Simulation summary

* LaCu3Fe4O12 (space group Im-3), at 300 K: r²SCAN+U median mean free path Λ of thermal energy carriers 99 nm, median phonon lifetime (heat-carrying modes) 27 ps
* tetragonal FeNi$_{5}$Zn$_{4}$ (space group P4/mmm, tetragonal): r²SCAN with spin–orbit coupling orbital contribution to the Fe magnetic moment with spins oriented along the c axis 0.057 Bohr magnetons, orbital moment of Fe for a-axis magnetisation 0.047 Bohr magnetons
* monoclinic ordered CaSe$_{0.2}$S$_{0.8}$ (space group C2/m, monoclinic), manganese replacing calcium (MnCa), site 4i at 0.4 0 0.6, in the growth that favours it most: r²SCAN with HSE06 band edges formation energy ΔE$_{f}$ with the Fermi level at the center of the bandgap 0.46 eV
* FeH2P2O7 (space group C2/c), at 600 K: r²SCAN+U median phonon lifetime (heat-carrying modes) 2.3 ps
* tetragonal Ag$_{2}$Au$_{2}$Sn (space group P4/mbm, tetragonal): r2SCAN meta-GGA gold electric field gradient (V$_{zz}$) -7.75 ×10²¹ V/m², η$_{Q}$(Au) 0.82, absolute value of eQV_zz/h at the gold nucleus 102 MHz, highest nuclear quadrupole resonance frequency of gold 56.7 MHz
* tetragonal MnFe$_{7}$ (space group I4/mmm, tetragonal): r²SCAN with spin–orbit coupling MAE per unit volume 0.20 MJ/m³, magnetocrystalline anisotropy field μ₀H_A 0.19 T
* diamond cubic silicon, substitutional bismuth neighboring substitutional platinum (BiSi–PtSi): r2SCAN meta-GGA (0/-1) CTL above the VBM 0.66 eV
* hexagonal Ni$_{3}$Pt (space group P6$_{3}$/mmc, hexagonal): r²SCAN with spin–orbit coupling orbital contribution to the Ni magnetic moment with spins oriented along the c axis 0.044 Bohr magnetons, orbital moment of Ni for a-axis magnetisation 0.046 Bohr magnetons
* rhombohedral Ag$_{2}$MnTeO$_{6}$ (space group R3, rhombohedral), at 300 K: r²SCAN+U lattice thermal conductivity κ$_{L}$ 2.2 W m⁻¹ K⁻¹, lattice thermal conductivity κ$_{pure}$ of isotopically pure material 2.2 W m⁻¹ K⁻¹, lattice thermal conductivity at a grain size of 100 nm 1.9 W m⁻¹ K⁻¹, lattice thermal diffusivity 0.86 mm²/s, heat capacity at constant volume (C$_{v}$) 2.51 MJ/(m³ K), heat-capacity-weighted anharmonic linewidth-to-frequency ratio in percent 3.0
* quartz (silica) (space group P3$_{2}$21, trigonal), nitrogen replacing oxygen neighboring an oxygen vacancy defect (NO–VO): HSE06 hybrid DFT (remark: N_O–v_O(+2) is lower with its parts further apart; a lower state of N_O–v_O(+2) may be missing; N_O–v_O(+2) may not be converged; shallow levels aren't counted) highest stable q 2 e
* V2Pd6Au (space group C2/m): r2SCAN meta-GGA gold electric field gradient (V$_{zz}$) -16.8 ×10²¹ V/m², η$_{Q}$(Au) 0.29
* monoclinic Ba$_{4}$AuSn (space group C2/c, monoclinic): r2SCAN meta-GGA transport spin polarization 1 %
* Sc2IrSi2 (space group C2/m): r2SCAN meta-GGA iridium electric field gradient (V$_{zz}$) 12.8 ×10²¹ V/m², η$_{Q}$(Ir) 0.62, absolute value of eQV_zz/h at the iridium nucleus 253 MHz, highest nuclear quadrupole resonance frequency of iridium 134 MHz
* Rb2Cu(O2)Cl4 (space group I4/mmm): HSE06 hybrid DFT maximum absolute site-projected moment within Cu spheres 0.63 Bohr magnetons, maximum absolute site-projected moment within O spheres 0.56 Bohr magnetons
* enargite-type copper thiophosphate: GW (G0W0@r²SCAN) calculated electronic band gap 2.2 eV
* tetragonal Ni$_{15}$PdAl$_{4}$ (space group P4/mmm, tetragonal): r²SCAN with spin–orbit coupling orbital contribution to the Pd magnetic moment with spins oriented along the c axis 0.029 Bohr magnetons
* AuBi2 (space group P-3m1): r²SCAN+rVV10 gold electric field gradient (V$_{zz}$) 6.82 ×10²¹ V/m², η$_{Q}$(Au) 0.00, absolute value of eQV_zz/h at the gold nucleus 90.1 MHz, highest nuclear quadrupole resonance frequency of gold 45.1 MHz
* monoclinic CsEu$_{2}$F$_{7}$ (space group C2/m, monoclinic): r2SCAN meta-GGA Eu–F nearest-neighbor distance 2.24 Å, Cs–F nearest-neighbor distance 3.10 Å
* rhombohedral La$_{2}$CuZnO$_{6}$ (space group R-3, rhombohedral): r2SCAN meta-GGA Pugh ratio (K/G) 2.76
* monoclinic Ba$_{6}$Pt$_{3}$Au (space group P2$_{1}$/m, monoclinic): r2SCAN meta-GGA gold electric field gradient (V$_{zz}$) -5.92 ×10²¹ V/m², η$_{Q}$(Au) 0.18, absolute value of eQV_zz/h at the gold nucleus 78.2 MHz, highest nuclear quadrupole resonance frequency of gold 39.3 MHz
* monoclinic ordered Cd$_{0.5}$Zn$_{0.5}$Te (space group Cm, monoclinic): r²SCAN+rVV10 root-mean-square displacement of Cd along one axis at 298 K 0.148 Å, root-mean-square displacement of Zn along one axis at 298 K 0.136 Å, root-mean-square displacement of Te along one axis at 298 K 0.122 Å
* trigonal Ti$_{2}$PdBi (space group P-3m1, trigonal): r2SCAN meta-GGA Néel temperature T$_{N}$ 140 K, magnetic ordering temperature in the mean-field approximation 314 K, Curie–Weiss temperature 298 K, magnon bandwidth 294 meV
* orthorhombic LaIrSb (space group Pnma, orthorhombic), 193Ir Mössbauer spectrum: r2SCAN meta-GGA ΔE$_{Q}$(Ir) 1.65 mm/s, iridium electric field gradient (V$_{zz}$) 10.1 ×10²¹ V/m², η$_{Q}$(Ir) 0.62
* monoclinic KFeVS$_{3}$ (space group P2$_{1}$/m, monoclinic): r²SCAN shifted to the HSE06 gap calculated energy difference ΔE (absorption onset minus band gap) 0.21 eV, direct-transition absorption onset at α = 10 × 10⁴ cm⁻¹ 2.15 eV, 589 nm absorption coefficient due to k-conserving transitions 7.8 per μm, maximum theoretical PV efficiency for a 0.5-micrometer-thick absorber (direct absorption only) 24.0 %
* monoclinic CuGaSeS (space group Cc, monoclinic): GW (G0W0@r²SCAN) calculated minimum direct energy gap 1.74 eV, calculated E$_{g}$ (with SOC) 1.74 eV, calculated smallest direct gap including spin–orbit coupling (SOC) 1.74 eV; vs measured: CuGaSeS (I-42d): optical gap = 1.92 eV (temperature not clearly stated, probably 77 K, absorption)
* 1T-platinum disulfide, manganese replacing platinum (MnPt): HSE06 hybrid DFT (0/-1) CTL above the VBM 0.64 eV, (0/-1) CTL below the CBM 0.58 eV
* monoclinic HgFeCl$_{14}$ (space group C2, monoclinic): r²SCAN+rVV10 mercury electric field gradient (V$_{zz}$) 35.1 ×10²¹ V/m², η$_{Q}$(Hg) 0.06, absolute value of eQV_zz/h at the mercury nucleus 328 MHz, highest nuclear quadrupole resonance frequency of mercury 164 MHz
* tetragonal Hf$_{2}$CuAu$_{3}$ (space group P4mm, tetragonal): r2SCAN meta-GGA E$_{f}$ -0.5 eV atom⁻¹
* trigonal GaPO$_{4}$(10-10) covered by β-Ta$_{2}$N(10-10): r²SCAN+rVV10 (remark: this method failed a lab check: work of separation) work of separation 1.89 J/m²
* orthorhombic LiLaGe$_{2}$ (space group Pnma, orthorhombic), mobile holes (h⁺): HSE06 with spin–orbit coupling Seebeck coefficient (1e+18 cm⁻³ doping, 600 K) 5 uV/K, Seebeck coefficient (1e+19 cm⁻³ doping, 600 K) 5 uV/K, Seebeck coefficient (1e+20 cm⁻³ doping, 600 K) 6 uV/K, Seebeck coefficient (1e+21 cm⁻³ doping, 600 K) 5 uV/K
* H6 Mn1 Yb2 (space group Fm-3m, cubic): r2SCAN meta-GGA Bader volume averaged over Yb sites 14.4 Å3, Bader volume averaged over Mn sites 10.9 Å3, Bader volume averaged over H sites 7.0 Å3
* tetragonal AgGaGeO$_{4}$ (space group I-4, tetragonal): r2SCAN meta-GGA rms thermal displacement of O atoms parallel to c at 298 K 0.124 Å, u$_{rms}$ of O perpendicular to c at 298 K 0.106 Å